First-principles data

Within r²SCAN+D3(BJ), the point defect Re_Mg in wurtzite MgTe (sublattice concentration 1/24) is found to have a total magnetic moment per cell of 5 Bohr magnetons and a maximum local spin moment of 3.479 Bohr magnetons. A substitutional vanadium impurity at the Ga site in hexagonal InGaO3 (sublattice concentration 1/6) was studied in r²SCAN+D3(BJ)-ATM, where its total magnetic moment per cell equals 1.972 Bohr magnetons and its maximum local spin moment equals 1.556 Bohr magnetons. The point defect P_S (site 2 of 4) in Nb2MoVS8 in P-6m2, No. 187 (sublattice concentration 1/24) was studied in r²SCAN+D3(BJ)-ATM (remark: doubtful), where its total magnetic moment per cell equals 8.217 Bohr magnetons. The neutral point defect V_Sc in LiScTl2F6 in Fm-3m, No. 225 (simulation box of 40 atoms) was studied in r²SCAN, where its total magnetic moment per cell equals 1 Bohr magnetons and its maximum local spin moment equals 0.235 Bohr magnetons.